Computed values

InGaZnO$_{4}$ quenched into the amorphous state at 3 K ps⁻¹, Ga atom (bonded to 5 O at 1.90 to 2.02 Å), defect-free quenched configuration #3 by r²SCAN with semicore states (remark: such values missed their lab check; a learned potential made the glass) => quadrupole coupling C_Q of ⁷¹Ga -18.1 MHz
amorphous Ga$_{2}$O$_{3}$ (a-Ga$_{2}$O$_{3}$), Ga atom (neighbours O at 1.89, 1.92 and 1.97 Å; H at 1.55 Å; nearest metal Ga at 3.12 Å; 1.55 Å from the defect) at interstitial H (charge -1; as H on metal; nearest metals Ga at 1.6 Å, Ga at 2.4 Å, Ga at 2.6 Å, Ga at 2.9 Å and Ga at 2.9 Å) by HSE06 on r²SCAN geometries (remark: such values missed their lab check; a learned potential made the glass; the structure isn't a minimum in HSE06; usually not the lowest form at this charge; the sign means little, as η is near 1) => quadrupole coupling C_Q of ⁷¹Ga 17.5 MHz, field-gradient asymmetry η 0.92
non-crystalline In–Ga–Zn oxide with [In]:[Ga]:[Zn] = 1:3:6, Ga atom (bonded to 5 O at 1.82 to 2.06 Å), defect-free quenched configuration #4 by DFT (r2SCAN) (remark: such values missed their lab check; a learned potential made the glass) => quadrupole coupling C_Q of ⁷¹Ga -11.0 MHz, field-gradient asymmetry η 0.36
non-crystalline In–Ga–Zn oxide with [In]:[Ga]:[Zn] = 1:2:1, Ga atom (bonded to 4 O at 1.83 to 1.88 Å) (the lower in coupling of 2 such), defect-free quenched configuration #4 by DFT (r2SCAN) (remark: such values missed their lab check; a learned potential made the glass) => quadrupole coupling C_Q of ⁷¹Ga 11.5 MHz, field-gradient asymmetry η 0.58